DFT results

- BaAl2Sb2O7 [R32], holes: HSE06 with spin–orbit coupling highest power factor over relaxation time (300 K) 6.1 ×10¹⁰ W/(m K² s), highest power factor over relaxation time (600 K) 13 ×10¹⁰ W/(m K² s), highest power factor over relaxation time (900 K) 18 ×10¹⁰ W/(m K² s)
- tetragonal yttrium tetraboride (YB$_4$) [P4/mbm]: r²SCAN superconducting temperature at other mu star (0.10) 0.00 K, superconducting temperature at other mu star (0.16) 0.00 K
- Cd3BeSe4 [P-43m], holes: HSE06 with spin–orbit coupling Seebeck coefficient at 600 K (doping 1e+18 per cm³) 679 μV/K, Seebeck coefficient at 600 K (doping 1e+19 per cm³) 482 μV/K, Seebeck coefficient at 600 K (doping 1e+20 per cm³) 288 μV/K, Seebeck coefficient at 600 K (doping 1e+21 per cm³) 133 μV/K
- orthorhombic Al$_5$As$_3$S$_3$ [Pmm2], at 300 K: r²SCAN lattice thermal conductivity 22 W/(m K), isotopically pure lattice thermal conductivity 22 W/(m K), lattice thermal conductivity in 100 nm grains 8.9 W/(m K), lattice thermal diffusivity 14 mm²/s, isochoric heat capacity 1.56 MJ/(m³ K), heat capacity weighted anharmonic linewidth percent of frequency 0.58